{"compound": "3C-gallium monophosphide", "system": "P-site Si (SiP)", "method": "DD-RSH-CAM", "shortest Si–Ga separation, defect charge 0 [angstrom]": 2.35, "off-centre displacement of the Si atom at charge 0 [angstrom]": 0.03}
{"compound": "cubic gallium(III) antimonide", "system": "Si interstitial (Si(i))", "method": "r2SCAN+rVV10", "shortest Si–Ga separation, defect charge +2 [angstrom]": 2.72, "shortest Si–Ga separation, defect charge +1 [angstrom]": 2.63, "shortest Si–Ga separation, defect charge 0 [angstrom]": 2.51, "shortest Si–Ga separation, defect charge -1 [angstrom]": 2.35}